Crystal	Symmetry	System	Method	Remark	Result
a-HfO2 (6.7 OH/nm²)	-	N atom (bonded to 2 C and Mo; accepting an H bond from O) of intact adsorbed Mo(NMe2)4, surface coverage 0.84 nm⁻²	r²SCAN on r²SCAN+rVV10 geometries	one small patch, and a learned potential made the glass; a lower magnetic state wasn't used; at best metastable, as a reacted form is lower	ground-state Bader charge of N -1.21 e; atoms-in-molecules (AIM) charge on N with the core vacancy present and its charge counted -1.17 e; adsorbate's uptake of Bader electrons in response to core ionisation (overstates the charge transfer) 0.17
amorphous Si2N2O with 1.7 NH2, 3.4 OH and 3.4 NH per nm²	-	surface N atom (bonded to 2 H and Si, and to C of the adsorbate; donating 2 H bonds to N; 0.6 Å below the adsorbate-free surface's top heavy atom) beside intact adsorbed MeCHO, coverage 0.85 per nm²	r²SCAN on r²SCAN+rVV10 geometries	one small patch, and a learned potential made the glass; the surface is metastable, as it has a lower form; at best metastable, as a reacted form is lower	ground-state Bader charge of N -1.36 e; atoms-in-molecules (AIM) charge on N with the core vacancy present and its charge counted -1.33 e
F-terminated Si(100)-(2×1) (one F per dimer atom)	-	N atom (bonded to 2 C and Ta; one of 4 alike) of intact adsorbed Ta(NMe2)5, surface coverage 0.85 nm⁻²	r²SCAN on r²SCAN+rVV10 geometries	at best metastable, as a reacted form is lower	ground-state Bader charge of N -1.24 e; atoms-in-molecules (AIM) charge on N with the core vacancy present and its charge counted -1.18 e; adsorbate's uptake of Bader electrons in response to core ionisation (overstates the charge transfer) 0.12; CLS_max − CLS_min for N 1s over like atoms (initial state) 0.64 eV
a-SiO2 (4.1 F/nm²)	-	N atom (bonded to C and Mo; one of 2 alike) of intact adsorbed Mo(NtBu)2(NMe2)2, surface coverage 0.69 nm⁻²	r²SCAN on r²SCAN+rVV10 geometries	one small patch, and a learned potential made the glass; the surface is metastable, as it has a lower form	ground-state Bader charge of N -1.12 e; atoms-in-molecules (AIM) charge on N with the core vacancy present and its charge counted -1.06 e; adsorbate's uptake of Bader electrons in response to core ionisation (overstates the charge transfer) 0.07
bare GaAs(110)	-	N atom (in FN; bonded to F, and to As and Ga of the surface) of reacted NF3 (split into FN (on As and Ga) and 2 × F (on Ga)), coverage 0.74 per nm²	r²SCAN on r²SCAN+rVV10 geometries	other products may be lower	ground-state Bader charge of N -0.53 e
β-Si3N4(0001) with 6.0 OH and 6.0 NH per nm²	-	surface N atom (bonded to 2 H and 2 Si; donating 2 H bonds to O; 1.3 Å below the adsorbate-free surface's top heavy atom) beside intact adsorbed WF6, coverage 0.67 per nm²	r²SCAN on r²SCAN+rVV10 geometries	the surface is metastable, as it has a lower form; a bond of the surface opens	ground-state Bader charge of N -1.80 e; atoms-in-molecules (AIM) charge on N with the core vacancy present and its charge counted -1.54 e
clean AlN(10-10) surface	-	N atom (bonded to H and 2 Si, and to Al of the surface; donating an H bond to N) of intact adsorbed SiMe3(NHSiMe3), surface coverage 0.59 nm⁻²	r²SCAN on r²SCAN+rVV10 geometries	at best metastable, as a reacted form is lower	ground-state Bader charge of N -2.09 e; atoms-in-molecules (AIM) charge on N with the core vacancy present and its charge counted -1.68 e; adsorbate's uptake of Bader electrons in response to core ionisation (overstates the charge transfer) 0.19
bare W(110)	-	N atom (bonded to C and N, and to 2 W of the surface) of intact adsorbed benzotriazole, coverage 0.88 per nm²	r²SCAN on r²SCAN+rVV10 geometries	-	ground-state Bader charge of N -0.88 e; atoms-in-molecules (AIM) charge on N with the core vacancy present and its charge counted -0.92 e; adsorbate's uptake of Bader electrons in response to core ionisation (overstates the charge transfer) 0.83
Ta2C	P-3m1	N migration by the interstitial mechanism, at the highest saddle for diffusion within the (001) plane, N next to 3 Ta	DFT-r2SCAN	-	q_Bader(N) -1.56 e; V_Bader(N) 10.1 Å^3
a-Ta2O5 (4.7 OH/nm²)	-	N atom (in C7H12NOZr; bonded to 2 C and Zr) of the adsorbed product of the step O-Zr(C5H5)(NMe2)2* + H2O → O-Zr(C5H5)(NMe2)(OH)* + HNMe2 (earlier: ZrCp(NMe2)3 binds at O-H and loses NMe2 as HNMe2), surface coverage 0.79 nm⁻²	r²SCAN on r²SCAN+rVV10 geometries	one small patch, and a learned potential made the glass; the surface is metastable, as it has a lower form; the product may have lower forms	ground-state Bader charge of N -1.28 e; atoms-in-molecules (AIM) charge on N with the core vacancy present and its charge counted -1.20 e; adsorbate's uptake of Bader electrons in response to core ionisation (overstates the charge transfer) 0.13
GaN(10-10) with one NH2 on each surface Ga atom and one H on each surface N atom	-	surface N atom (bonded to 2 H and Ga, and to Ga of the adsorbate; donating 2 H bonds to N; level with the adsorbate-free surface's top heavy atom) beside the adsorbed product of the step N-GaMe2* + NH3 → N-GaMe(NH2)* + CH4 (earlier: GaMe3 binds at N-H and loses Me as CH4), surface coverage 1.01 nm⁻²	r²SCAN on r²SCAN+rVV10 geometries	the product may have lower forms	ground-state Bader charge of N -1.44 e; atoms-in-molecules (AIM) charge on N with the core vacancy present and its charge counted -1.36 e
cubic BN	-	H at an interstitial site complexed with B-site Mg (H(i)–Mg(B)), charge 0, atom: N with 1 H at 0.99 Å, 3 B at 1.59 to 1.60 Å and 1 Mg at 1.84 Å, 1.0 Å from the defect	DFT-r2SCAN	-	ground-state Bader charge of N -2.07 e; shift in the QTAIM atomic charge of N from its value in the defect-free crystal 0.12 e
hydroxylated bixbyite In2O3(111), with 3.4 bridging OH per nm²	-	N atom (in C9H17N2Zr; bonded to 2 C and Zr) of the adsorbed product of the step O-H* + ZrCp(NMe2)3 → O-Zr(C5H5)(NMe2)2* + HNMe2, coverage 0.56 per nm²	r²SCAN on r²SCAN+rVV10 geometries	the product may have lower forms	ground-state Bader charge of N -1.28 e; atoms-in-molecules (AIM) charge on N with the core vacancy present and its charge counted -1.20 e; adsorbate's uptake of Bader electrons in response to core ionisation (overstates the charge transfer) 0.23
hydroxylated (001) surface of monoclinic ZrO2 with 7.5 bridging OH groups per nm²	-	N atom (in C9H24N3Zr; bonded to 2 C and Zr; one of 2 alike) of the adsorbed product of the step O-H* + Zr(NEtMe)4 → O-Zr(NEtMe)3* + HNEtMe, surface coverage 0.93 nm⁻²	r²SCAN on r²SCAN+rVV10 geometries	the product may have lower forms	ground-state Bader charge of N -1.28 e; atoms-in-molecules (AIM) charge on N with the core vacancy present and its charge counted -1.20 e; adsorbate's uptake of Bader electrons in response to core ionisation (overstates the charge transfer) 0.18; CLS_max − CLS_min for N 1s over like atoms (initial state) 0.07 eV
single N atom inserted into amorphous Ta50C25N25	-	single model, ground-state site, Ta neighbours (2.00, 2.11, 2.24, 2.35, 2.37 Å)	DFT-r2SCAN	a most stable site has a host atom moved to another place, and a lower one may have been missed; a learned potential made the glass	Bader atomic charge q(N) -1.58 e; estimated partial volume per N atom 2.7 Å^3; maximum host-atom displacement (C atom) 3.27 Å
hydroxylated α-Al2O3(0001), with 15.3 bridging OH per nm²	-	N atom (in C8H17Cu2N2; bonded to 2 C and Cu; one of 2 alike) of the adsorbed product of the step O-H* + [Cu(iPr-amd)]2 → O-Cu2(iPr-amd)* + HiPr-amd (iPr-amd = N,N'-diisopropylacetamidinato), coverage 0.73 per nm²	r²SCAN on r²SCAN+rVV10 geometries	the product may have lower forms	ground-state Bader charge of N -1.27 e; atoms-in-molecules (AIM) charge on N with the core vacancy present and its charge counted -1.20 e; adsorbate's uptake of Bader electrons in response to core ionisation (overstates the charge transfer) 0.15
HfZrO4	Pc	N on O's site next to Ti on Hf's site, polar orthorhombic phase, Hf and Zr in alternate (001) planes, charge +3, on the O site with 2 Hf at 2.04 to 2.13 Å and 1 Zr at 2.17 Å, atom: N with 2 O at 1.45 Å, 1 Ti at 1.98 Å and 1 Hf at 2.35 Å, part of the defect	DFT-r2SCAN	-	ground-state Bader charge of N -0.20 e
clean C54-TiSi2(001) slab	-	N atom (in C6H18N3Ti; bonded to 2 C and Ti, and to Ti of the surface; one of 2 alike) of reacted TiCp(NMe2)3 (split into C6H18N3Ti (on Si and Ti) and C5H5 (on Ti)), surface coverage 0.64 nm⁻²	r²SCAN on r²SCAN+rVV10 geometries	the thin slab distorts; the surface is metastable, as it has a lower form; other products may be lower	ground-state Bader charge of N -1.28 e; atoms-in-molecules (AIM) charge on N with the core vacancy present and its charge counted -1.21 e; adsorbate's uptake of Bader electrons in response to core ionisation (overstates the charge transfer) 0.63; CLS_max − CLS_min for N 1s over like atoms (initial state) 0.18 eV
single N atom inserted into amorphous Ru80P20	-	one simulation box, in the deepest energy well, surrounded by Ru at 1.94, 1.97, 2.00 and 2.02 Å	DFT-r2SCAN	a learned potential made the glass	Bader atomic charge q(N) -0.96 e; estimated partial volume per N atom 6.7 Å^3; maximum host-atom displacement (Ru atom) 0.44 Å
TaN(001)/a-HfO2/TaN(001) MIM structure with 4.8 added oxygen atoms per nm²	-	N atom (bonded to 5 Ta at 2.08 to 2.22 Å; 2.1 Å from the defect's centre; 1.5 Å into the electrode from the electrode's outer plane) at interstitial H (3.2 Å into the electrode from the electrode's outer plane) in a stack	DFT-r2SCAN	one small model of the interface; the stack has a lower, rebuilt form	ground-state Bader charge of N -1.62 e
TiB2	P6/mmm	V_Ti–N complex, N coordinated by 2 B	DFT-r2SCAN	-	q_Bader(N) -1.75 e; V_Bader(N) 10.4 Å^3
clean InP(110) surface	-	N atom (bonded to 2 C, and to In of the surface) of intact adsorbed pyridine, surface coverage 0.68 nm⁻²	r²SCAN on r²SCAN+rVV10 geometries	-	ground-state Bader charge of N -1.37 e